| Compound | System | Method | Remark | Quadrupole coupling C_Q of ⁶⁷Zn [MHz] |
|---|---|---|---|---|
| amorphous In-Ga-Zn oxide (In:Ga:Zn = 1:1:4) | Zn atom (bonded to 4 O; 3.75 Å from the defect) at an O vacancy (charge +2; the missing O was bonded to 1 In and 3 Zn; nearest metals In at 1.6 Å, Zn at 2.5 Å, Zn at 2.5 Å, Zn at 2.7 Å and Ga at 3.0 Å) | HSE06 on r2SCAN geometries | such values missed their lab check; a learned potential made the glass | 15.0 |